{"formula": "substitutional Sb at the Mo site 1.5 Å below the Si-terminated Mo3Si(110) surface", "case": "Sb displaced from the lattice site after relaxation", "xc": "rev-vdW-DF2", "remark": "this method missed its lab check on pure metals", "substitution energy (Sb taken from gaseous SbH3 minus 3/2 H2, Mo returned to solid Mo) [eV]": -0.48, "segregation energy (from the like site 4.1 Å deep, negative if this site is favored) [eV]": -2.04}
{"formula": "bare Ru(0001) slab", "case": "surface Ru atom (bonded to 9 Ru, and to C of the adsorbate; level with the adsorbate-free surface's top heavy atom) beside intact adsorbed CF3COOH, 0.99 nm⁻² coverage", "xc": "r²SCAN+rVV10", "shortest bond length Ru-Ru [Å]": 2.59, "longest bond length Ru-Ru [Å]": 2.73, "bond length Ru-C (to the adsorbate) [Å]": 2.12}
{"formula": "polar orthorhombic (space group No. 29, Pca2_1) HfO2 containing Ta on 12.5% of cation sites and compensating cation-site vacancies on 3.12% of cation sites", "case": "zero stress, single Hf27Ta4O64 SQS, lowest-energy unconstrained switching path found, 32 f.u. reversed", "xc": "r²SCAN+rVV10", "remark": "not checked against measurements", "switching barrier [meV per formula unit]": 53.6}
{"formula": "alpha-SnO", "case": "Gd at the Sn position", "xc": "DD-RSH-CAM", "distance from the Gd atom to its nearest neighbour, O (charge +1) [Å]": 2.25, "displacement of the Gd atom from the lattice site (charge +1) [Å]": 0.02}
{"formula": "MoONCl3* → MoONCl2* + Cl* on the Mo/N-terminated β-Mo2N(001) surface", "xc": "harmonic transition-state theory on r²SCAN+rVV10//rev-vdW-DF2", "remark": "the same calculation in rev-vdW-DF2 missed its lab check on barriers", "log10 of the forward rate constant in s⁻¹ (200 °C)": 10.2, "log10 of the forward rate constant in s⁻¹ (300 °C)": 10.7, "log10 of the forward rate constant in s⁻¹ (400 °C)": 11.0, "log10 of the backward rate constant in s⁻¹ (300 °C, per site at unit coverages)": -3.7}
{"formula": "gaseous HfCl2(O2CH)", "case": "name: dichloro(formato)hafnium", "xc": "ωB97M-V//ωB97X-D3(BJ)", "remark": "not checked against measurements", "adiabatic electron affinity [eV]": 1.19}
{"formula": "amorphous In-Ga-Zn oxide (In:Ga:Zn = 2:1:2)", "case": "O atom (bonded to 3 In and 1 Zn at 1.96 to 2.25 Å), defect-free, quenched sample 4", "xc": "r2SCAN", "remark": "such values missed their lab check; a learned potential made the glass", "quadrupole coupling C_Q of ¹⁷O [MHz]": -1.74, "field-gradient asymmetry η": 0.70}
{"formula": "polar Pca2₁ ZrO2 with cation-site fractions of 3.12% Mg and 3.12% Mo", "case": "stress-free, Zr30MgMoO64 SQS supercell, one configuration", "xc": "r2SCAN", "remark": "not checked against measurements", "calculated band gap (counting any defect levels) [eV]": 2.1}
{"formula": "bare Ru(0001) vs. methylated amorphous SiO2 standing in for SiOCH, σ(Si-CH3) = 2.8 nm⁻², σ(OH) = 1.4 nm⁻²", "case": "initial uptake of RuO4 after the inhibitor 1,3-dimethylimidazol-2-ylidene (100 Pa; a full layer wherever it stays), precursor gas at 10 Pa", "xc": "transition-state theory on optB88-vdW//r²SCAN+rVV10 (no better than guessing on published processes)", "remark": "r2SCAN+rVV10 missed its lab check on sticking probabilities; first steps on ideal surfaces, not a film's selectivity; one patch of a glass that a learned potential made; the slab may have a lower form; this approach missed its lab check on selectivity; uptake on Ru(0001) may be too high; uptake on SiOCH may be too low", "log10 of the uptake rate on Ru(0001) over that on SiOCH (250 °C)": 10.5, "log10 of the uptake rate on Ru(0001) over that on SiOCH (350 °C)": 9.5}
{"formula": "RhO adsorbed on the Rh(211) surface", "xc": "rev-vdW-DF2", "net Bader charge on the adsorbate [e]": -0.51, "work function change on adsorption (one adsorbate per 1.07 nm²) [eV]": 0.15, "highest harmonic wavenumber of the adsorbate [cm-1]": 515}
{"formula": "gaseous MoCpMe(CO)3", "case": "name: tricarbonyl(cyclopentadienyl)(methyl)molybdenum", "xc": "ωB97M-V//ωB97X-D3(BJ)", "remark": "not checked against measurements; spin-contaminated", "anion vertical detachment energy (the anion is rearranged) [eV]": 2.61}
{"formula": "an O vacancy near the interface of amorphous Al2O3 on amorphous InGaZnO4", "case": "2.5 Å into the amorphous InGaZnO4 from interface 2, total charge +1, reaction: H in the O vacancy → the vacancy + H on a nearby anion", "xc": "HSE06", "remark": "one path at one site in one model; an end point may not be fully relaxed; may include a change elsewhere in the stack; the path dips below its start; the products have a lower arrangement; not checked against measurements", "reaction energy (final less initial state) [eV]": 0.86}
{"formula": "monoclinic HfO2", "case": "Ni at the Hf position, spin state with total moment 2 μB for defect charge +2 and 1 μB for defect charge +1", "xc": "r2SCAN", "remark": "the same atoms are lower as another defect; one charge would lose its carrier to a band; the host also self-traps holes; from an extrapolated curve; such barriers missed their lab check, and real ones can be far lower", "classical capture barrier from the configuration-coordinate curves (hole capture at charge +1) [eV]": 0.28, "Marcus capture barrier (hole capture at charge +1) [eV]": 0.28}
{"formula": "dehydrated amorphous SiO2 surface exposing strained silicon atoms and bearing 1.4 free OH groups per square nanometer", "case": "Si atom (bonded to 3 C and N; one of 2 alike) of intact adsorbed SiMe3(NHSiMe3), 0.69 nm⁻² coverage", "xc": "r²SCAN+rVV10", "remark": "one small patch, and a learned potential made the glass; the surface is metastable, as it has a lower form", "shortest bond length Si-C [Å]": 1.85, "longest bond length Si-C [Å]": 1.87, "bond length Si-N [Å]": 1.86, "height above the adsorbate-free surface's top heavy atom [Å]": 1.4}
{"formula": "amorphous InGaZnO4 of low density (4.75 g/cm³)", "case": "O atom (bonded to 2 Ga and 1 Zn; 3.83 Å from the defect) at interstitial H (charge -1; as a hydroxyl; nearest metals Ga at 2.3 Å, Zn at 2.5 Å, Ga at 2.7 Å, Ga at 2.8 Å and Zn at 3.0 Å)", "xc": "HSE06 on r²SCAN geometries", "remark": "such values missed their lab check; a learned potential made the glass; it may ionize in a larger cell; metals trap two of the electrons, and in HSE06 such forms are almost never as stable as charge +1; includes a lasting rearrangement of the glass", "quadrupole coupling C_Q of ¹⁷O [MHz]": 5.79}
{"formula": "surface reaction MoI3_ads → MoI2_ads + I_ads on tetragonal MoSi2(110) terminated by both Mo and Si atoms", "xc": "harmonic transition-state theory on rev-vdW-DF2", "remark": "this method missed its lab check on barriers; the saddle has no imaginary mode on a rigid slab", "log10 of the forward rate constant in s⁻¹ (200 °C)": 6.4, "log10 of the forward rate constant in s⁻¹ (300 °C)": 7.4, "log10 of the forward rate constant in s⁻¹ (400 °C)": 8.1, "log10 of the backward rate constant in s⁻¹ (300 °C, per site at unit coverages)": 9.9}
{"formula": "isolated neutral Ba–Ir diatomic system", "case": "lowest electronic state found, head-on collision, vs. center-of-mass energy", "xc": "scalar-relativistic Hartree-Fock", "remark": "not checked against measurements; lacks spin-orbit coupling, which matters here", "distance of closest approach (at 3 eV) [Å]": 1.960, "distance of closest approach (at 10 eV) [Å]": 1.737, "distance of closest approach (at 30 eV) [Å]": 1.522, "distance of closest approach (at 100 eV) [Å]": 1.265}
{"formula": "aqueous cleavage of the Hf-N bond of Hf(NH2)3-NHHf(NH2)3 (a cluster model of a nitrogen-rich nitride of Hf) by HCl", "case": "via initial addition of the incoming ligand to the metal, 1 M etchant as a preformed complex, 3 added explicit waters", "xc": "PBE0-D3(BJ)/SMD//B3LYP-D4", "remark": "this method missed its lab check; rough, as its top isn't a saddle; the metal has fewer neighbors than in many solids, so may react far more easily than its film; the metal may hold too few waters; ωB97M-V's barriers on metals are below measured ones; forms with a further bridge, which can be much lower, were left out", "Gibbs energy barrier at 25 °C (largest rise from the reactants or any minimum reached first) [kJ/mol]": 50.2, "log10 of the Eyring rate per bond in s⁻¹ (25 °C, 1 mol/L of preassociated etchant)": 4.0}
{"formula": "bulk self-diffusion of aluminum", "xc": "r2SCAN", "remark": "this method missed its lab check", "activation energy including any defect formation [eV]": 1.52}
{"formula": "β-Ga2O3", "sg": "C2/m", "case": "Mo interstitial, growth conditions chosen to minimise the dopant's formation energy, Mo chemical potential -0.08 eV referenced to the element", "xc": "r²SCAN with HSE06 band edges", "remark": "a lower state may be missing; not checked against measurements", "formation energy with Fermi level at valence band top (charge +2) [eV]": -1.21}
{"formula": "CdTe", "sg": "F-43m", "case": "Li_Cd at the (111) CTB, rotational twin, defect charge q = -1", "xc": "PBEsol on r²SCAN geometries", "remark": "not checked against measurements", "segregation energy (on the site nearest the fault plane, negative if bound, from the side of the polar fault on which the guest's energy is lower) [eV]": 0.003, "segregation energy (on the lowest site near the fault, negative if bound, from the side of the polar fault on which the guest's energy is lower) [eV]": 0.000}
{"formula": "N3≡Ga• dangling bond near the HfO2/GaN(0001) interface", "case": "0.7 Å into the GaN from interface 1, the Ga face, (0001), of GaN against HfO2, total charge 0, reaction: Ga• + H2 → Ga-H + H", "xc": "r2SCAN", "remark": "one path at one site in one model; the released atom ends up bonded, not free; a doubtful saddle; no saddle lies above both ends; not checked against measurements", "energy of the transition state relative to the neutral dangling bond alone and H2 in the gas [eV]": 1.04}
{"formula": "(31-40) 180° domain wall in wurtzite ZnO", "case": "IDB* wall with one kink per 3.5 unit cells, moving by kink propagation, -4% biaxial strain in the basal plane", "xc": "HSE06 on r²SCAN+rVV10 geometries", "remark": "not checked against measurements; small changes of the gap are unreliable", "calculated band gap (of a single domain, on the supercell's k-mesh) [eV]": 2.5, "calculated band gap (with the walls, on the supercell's k-mesh) [eV]": 2.5, "valence band edge relative to a single domain's [eV]": 0.04, "conduction band edge relative to a single domain's [eV]": 0.06}
{"formula": "the reaction Mo(PhEt)2* → Mo(cyclo[C(CHCH3)CHCHCHCHCH])(PhEt)* + H* on Mo(110) precovered with 1.1 PhEt per nm²", "case": "1.75 nm² cell, PhEt: ethylbenzene", "xc": "harmonic transition-state theory on RPBE//rev-vdW-DF2", "remark": "any barrier to entering the layer is left out; may be too fast, as any rise to the separated fragments isn't counted", "log10 of the reaction probability per collision from the gas (300 °C, if the layer doesn't block it)": -15.9}